Simulation summary

With RPBE//rev-vdW-DF2, we obtain for CH$_2$CHCH$_2$ adlayer on the Ni-terminated δ-Ni$_2$Si(100) surface (lattice parameters b < a < c) (slab area 1.05 × 10⁻¹⁴ cm² per cell) (remark: not checked against measurements) an E$_{form}$ per adsorbate (mean, 6.7 nm⁻², reference states CH$_4$(g), H$_2$(g)) of 4.24 eV.
Calculations on layer of O adatoms on the (110) surface of CoSi$_2$ with mixed Co-Si termination (slab area 1.21 × 10⁻¹⁴ cm² per cell) with r2SCAN+rVV10//rev-vdW-DF2 (remark: not checked against measurements; may be too high, as it was run without spin) yield an average formation energy per adsorbate at a coverage of 0.8 nm⁻², relative to gas-phase O$_2$ of -3.86 eV, an average formation energy per adsorbate at a coverage of 2.5 nm⁻², relative to gas-phase O$_2$ of -3.84 eV and an average formation energy per adsorbate at a coverage of 4.9 nm⁻², relative to gas-phase O$_2$ of -3.86 eV.
With rev-vdW-DF2, we obtain for a cyclopentadienyl (Cp) adlayer on Ni(111) (slab area 1.32 × 10⁻¹⁴ cm² per cell) (remark: not checked against measurements) an E$_{form}$ per adsorbate (mean, 0.8 nm⁻², reference states CH$_4$(g), H$_2$(g)) of 4.12 eV, an E$_{form}$ per adsorbate (mean, 1.5 nm⁻², reference states CH$_4$(g), H$_2$(g)) of 4.20 eV, an E$_{form}$ per adsorbate (mean, 2.3 nm⁻², reference states CH$_4$(g), H$_2$(g)) of 4.26 eV and an E$_{form}$ per adsorbate (mean, 3.0 nm⁻², reference states CH$_4$(g), H$_2$(g)) of 4.38 eV.
Calculations on an adlayer of dmpd on Ru(10-15) (1.35 nm² cell, dmpd: 2,4-dimethylpentadienyl) with r2SCAN+rVV10//rev-vdW-DF2 (remark: not checked against measurements) yield an E$_{form}$ per adsorbate (mean, 0.7 nm⁻², reference states CH$_4$(g), H$_2$(g)) of 3.47 eV, an E$_{form}$ per adsorbate (mean, 1.5 nm⁻², reference states CH$_4$(g), H$_2$(g)) of 3.72 eV, an E$_{form}$ per adsorbate (mean, 2.2 nm⁻², reference states CH$_4$(g), H$_2$(g)) of 4.70 eV and an E$_{form}$ per adsorbate (mean, 3.0 nm⁻², reference states CH$_4$(g), H$_2$(g)) of 5.34 eV.
Calculations on oxygen adatom layer on the aluminum-terminated Al$_3$Ta(110) surface (slab area 1.4 × 10⁻¹⁴ cm² per cell) with rev-vdW-DF2 (remark: not checked against measurements; the surface itself rearranges; may be far too high, as forms that rebuild the surface were set aside) yield an average formation energy per adsorbate at a coverage of 21.5 nm⁻², relative to gas-phase O$_2$ of -4.20 eV.
With r2SCAN+rVV10//rev-vdW-DF2, we obtain for atomic carbon adsorbed as a layer on Rh(211) (slab area 1.07 × 10⁻¹⁴ cm² per cell) (remark: the surface itself rearranges; lies above a mixture of thinner and denser layers in rev-vdW-DF2; the slab's lower magnetic state isn't used) an E$_{form}$ per adsorbate (mean, 15.0 nm⁻², reference states CH$_4$(g), H$_2$(g)) of 2.10 eV.
With r2SCAN+rVV10//rev-vdW-DF2, we obtain for carbon adatom layer on the silicon-terminated Mo$_3$Si(110) surface (slab area 1.35 × 10⁻¹⁴ cm² per cell) (remark: not checked against measurements; the surface itself rearranges) an E$_{form}$ per adsorbate (mean, 8.9 nm⁻², reference states CH$_4$(g), H$_2$(g)) of 2.20 eV, an E$_{form}$ per adsorbate (mean, 9.6 nm⁻², reference states CH$_4$(g), H$_2$(g)) of 2.24 eV, an E$_{form}$ per adsorbate (mean, 10.3 nm⁻², reference states CH$_4$(g), H$_2$(g)) of 2.27 eV, an E$_{form}$ per adsorbate (mean, 11.1 nm⁻², reference states CH$_4$(g), H$_2$(g)) of 2.28 eV and an E$_{form}$ per adsorbate (mean, 12.6 nm⁻², reference states CH$_4$(g), H$_2$(g)) of 2.37 eV.
With r2SCAN+rVV10//rev-vdW-DF2, we obtain for the CHC* adlayer on hexagonal MoSi$_2$(10$\bar{1}$1) (Si termination) (slab area 1.07 × 10⁻¹⁴ cm² per cell) (remark: not checked against measurements; the surface itself rearranges) an E$_{form}$ per adsorbate (mean, 8.4 nm⁻², reference states CH$_4$(g), H$_2$(g)) of 3.49 eV, an E$_{form}$ per adsorbate (mean, 9.4 nm⁻², reference states CH$_4$(g), H$_2$(g)) of 3.63 eV, an E$_{form}$ per adsorbate (mean, 12.2 nm⁻², reference states CH$_4$(g), H$_2$(g)) of 3.88 eV and an E$_{form}$ per adsorbate (mean, 14.1 nm⁻², reference states CH$_4$(g), H$_2$(g)) of 4.10 eV.
Calculations on an adlayer of Cp on Si-terminated C49-TiSi2(021) (axes a < c < b) (slab area 1.9 × 10⁻¹⁴ cm² per cell) with optB88-vdW//rev-vdW-DF2 (remark: not checked against measurements) yield an E$_{form}$ per adsorbate (mean, 0.5 nm⁻², reference states CH$_4$(g), H$_2$(g)) of 5.24 eV, an E$_{form}$ per adsorbate (mean, 1.1 nm⁻², reference states CH$_4$(g), H$_2$(g)) of 5.24 eV, an E$_{form}$ per adsorbate (mean, 1.6 nm⁻², reference states CH$_4$(g), H$_2$(g)) of 5.26 eV, an E$_{form}$ per adsorbate (mean, 2.1 nm⁻², reference states CH$_4$(g), H$_2$(g)) of 5.34 eV, an E$_{form}$ per adsorbate (mean, 2.6 nm⁻², reference states CH$_4$(g), H$_2$(g)) of 5.42 eV and an E$_{form}$ per adsorbate (mean, 3.2 nm⁻², reference states CH$_4$(g), H$_2$(g)) of 5.40 eV.
Calculations on an adlayer of SiH on Mo(111) (1.2 nm² cell) with r2SCAN+rVV10//rev-vdW-DF2 yield an E$_{form}$ per adsorbate (mean, 13.3 nm⁻², reference states SiH$_4$(g), H$_2$(g)) of -1.43 eV and an E$_{form}$ per adsorbate (mean, 14.1 nm⁻², reference states SiH$_4$(g), H$_2$(g)) of -1.32 eV.
Calculations on an adlayer of CH3C on Si-terminated PtSi(011) (axes b < a < c) (1.58 nm² cell) with rev-vdW-DF2 (remark: not checked against measurements) yield an E$_{form}$ per adsorbate (mean, 0.6 nm⁻², reference states CH$_4$(g), H$_2$(g)) of 2.44 eV.
Calculations on an overlayer of atomic oxygen on the Sc/Si-terminated (010) surface of ScSi (lattice parameters c < a < b) (slab area 1.16 × 10⁻¹⁴ cm² per cell) with RPBE//rev-vdW-DF2 (remark: not checked against measurements; the surface itself rearranges; lies above a mixture of thinner and denser layers in rev-vdW-DF2; the program warned about an electronic state) yield an average formation energy per adsorbate at a coverage of 2.6 nm⁻², relative to gas-phase O$_2$ of -3.69 eV, an average formation energy per adsorbate at a coverage of 9.5 nm⁻², relative to gas-phase O$_2$ of -3.72 eV and an average formation energy per adsorbate at a coverage of 12.0 nm⁻², relative to gas-phase O$_2$ of -3.77 eV.
With r2SCAN+rVV10//rev-vdW-DF2, we obtain for CH$_2$CHCH$_2$ overlayer on CoAl(110) with both Al and Co exposed (slab area 0.91 × 10⁻¹⁴ cm² per cell) (remark: not checked against measurements; the slab's lower magnetic state isn't used) an E$_{form}$ per adsorbate (mean, 1.1 nm⁻², reference states CH$_4$(g), H$_2$(g)) of 2.15 eV, an E$_{form}$ per adsorbate (mean, 2.2 nm⁻², reference states CH$_4$(g), H$_2$(g)) of 2.13 eV, an E$_{form}$ per adsorbate (mean, 3.3 nm⁻², reference states CH$_4$(g), H$_2$(g)) of 2.18 eV and an E$_{form}$ per adsorbate (mean, 6.6 nm⁻², reference states CH$_4$(g), H$_2$(g)) of 3.25 eV.
Calculations on atomic aluminum adsorbed as a layer on Cu(111) (slab area 0.9 × 10⁻¹⁴ cm² per cell) with optB88-vdW//rev-vdW-DF2 (remark: not checked against measurements) yield an integral formation energy per adsorbate at 1.1 nm⁻², Al(s) reference of 0.14 eV, an integral formation energy per adsorbate at 13.3 nm⁻², Al(s) reference of -0.39 eV, an integral formation energy per adsorbate at 15.5 nm⁻², Al(s) reference of -0.29 eV and an integral formation energy per adsorbate at 17.7 nm⁻², Al(s) reference of -0.19 eV.
Calculations on a layer of SiH adsorbed on the nickel/silicon-terminated (010) face of NiSi (indexed with b < a < c) (slab area 1.16 × 10⁻¹⁴ cm² per cell) with RPBE//rev-vdW-DF2 (remark: not checked against measurements) yield an E$_{form}$ per adsorbate (mean, 0.9 nm⁻², reference states SiH$_4$(g), H$_2$(g)) of -0.57 eV, an E$_{form}$ per adsorbate (mean, 6.9 nm⁻², reference states SiH$_4$(g), H$_2$(g)) of -0.65 eV and an E$_{form}$ per adsorbate (mean, 13.9 nm⁻², reference states SiH$_4$(g), H$_2$(g)) of -0.05 eV.
Calculations on an adlayer of atomic I on Hf/N-terminated HfN(100) (1.03 nm² cell) with RPBE//rev-vdW-DF2 (remark: not checked against measurements; the program warned about an electronic state) yield an average formation energy per adsorbate at a coverage of 1.0 nm⁻², relative to gas-phase I2 of -2.36 eV, an average formation energy per adsorbate at a coverage of 1.9 nm⁻², relative to gas-phase I2 of -2.18 eV, an average formation energy per adsorbate at a coverage of 2.9 nm⁻², relative to gas-phase I2 of -2.07 eV, an average formation energy per adsorbate at a coverage of 3.9 nm⁻², relative to gas-phase I2 of -2.00 eV, an average formation energy per adsorbate at a coverage of 4.9 nm⁻², relative to gas-phase I2 of -1.99 eV and an average formation energy per adsorbate at a coverage of 5.8 nm⁻², relative to gas-phase I2 of -1.75 eV.
With r2SCAN+rVV10//rev-vdW-DF2, we obtain for an adlayer of Cp on Si-terminated TiSi(210) (axes b < c < a) (slab area 0.97 × 10⁻¹⁴ cm² per cell) (remark: not checked against measurements; a forced packing, past saturation) an E$_{form}$ per adsorbate (mean, 5.1 nm⁻², reference states CH$_4$(g), H$_2$(g)) of 6.72 eV.
Calculations on N(CH$_3$)$_2$ overlayer on tetragonal WSi$_2$(112) with Si termination (slab area 1.24 × 10⁻¹⁴ cm² per cell) with rev-vdW-DF2 (remark: not checked against measurements) yield a ΔE$_f$ per adsorbate at θ = 0.8 nm⁻² (ref. CH$_4$(g), NH$_3$(g), H$_2$(g)) of 0.57 eV, a ΔE$_f$ per adsorbate at θ = 1.6 nm⁻² (ref. CH$_4$(g), NH$_3$(g), H$_2$(g)) of 0.55 eV, a ΔE$_f$ per adsorbate at θ = 2.4 nm⁻² (ref. CH$_4$(g), NH$_3$(g), H$_2$(g)) of 0.59 eV, a ΔE$_f$ per adsorbate at θ = 3.2 nm⁻² (ref. CH$_4$(g), NH$_3$(g), H$_2$(g)) of 0.62 eV, a ΔE$_f$ per adsorbate at θ = 4.0 nm⁻² (ref. CH$_4$(g), NH$_3$(g), H$_2$(g)) of 0.68 eV and a ΔE$_f$ per adsorbate at θ = 4.8 nm⁻² (ref. CH$_4$(g), NH$_3$(g), H$_2$(g)) of 0.77 eV.
With RPBE//rev-vdW-DF2, we obtain for an adsorbed CHC layer on Mo–N-terminated β-phase Mo$_2$N(001) (slab area 1.08 × 10⁻¹⁴ cm² per cell) (remark: not checked against measurements) an E$_{form}$ per adsorbate (mean, 9.3 nm⁻², reference states CH$_4$(g), H$_2$(g)) of 3.83 eV.
Calculations on a layer of adsorbed NH on silicon-terminated TaSi$_2$ (10$\bar{1}$2) (slab area 1.53 × 10⁻¹⁴ cm² per cell) with RPBE//rev-vdW-DF2 (remark: not checked against measurements) yield an E$_{form}$ per adsorbate (mean, 0.7 nm⁻², reference states NH$_3$(g), H$_2$(g)) of -0.60 eV.
With rev-vdW-DF2, we obtain for atomic boron adsorbed as a layer on W(110) (slab area 1.14 × 10⁻¹⁴ cm² per cell) (remark: lies above a mixture of thinner and denser layers in rev-vdW-DF2) an E$_{form}$ per adsorbate (mean, 2.6 nm⁻², reference states BH$_3$(g), H$_2$(g)) of -1.45 eV, an E$_{form}$ per adsorbate (mean, 10.5 nm⁻², reference states BH$_3$(g), H$_2$(g)) of -1.50 eV, an E$_{form}$ per adsorbate (mean, 14.1 nm⁻², reference states BH$_3$(g), H$_2$(g)) of -1.46 eV and an E$_{form}$ per adsorbate (mean, 22.0 nm⁻², reference states BH$_3$(g), H$_2$(g)) of -1.42 eV.
With RPBE//rev-vdW-DF2, we obtain for CH$_3$CH(CH$_2$)CH$_3$ overlayer on NiAl(110) with both Al and Ni exposed (slab area 0.94 × 10⁻¹⁴ cm² per cell) (remark: not checked against measurements; at best metastable in rev-vdW-DF2; a forced packing, past saturation) an E$_{form}$ per adsorbate (mean, 8.5 nm⁻², reference states CH$_4$(g), H$_2$(g)) of 7.97 eV.
With rev-vdW-DF2, we obtain for atomic silicon adsorbed as a layer on Ir(211) (slab area 1.09 × 10⁻¹⁴ cm² per cell) an E$_{form}$ per adsorbate (mean, 12.8 nm⁻², reference states SiH$_4$(g), H$_2$(g)) of -1.34 eV.
With r2SCAN+rVV10//rev-vdW-DF2, we obtain for an adlayer of Me-amd on Si-terminated MnP-type RhSi(011) (axes b < a < c) (1.58 nm² cell, Me-amd: N,N'-dimethylacetamidinate) (remark: not checked against measurements) a ΔE$_f$ per adsorbate at θ = 4.4 nm⁻² (ref. CH$_4$(g), NH$_3$(g), H$_2$(g)) of 4.07 eV.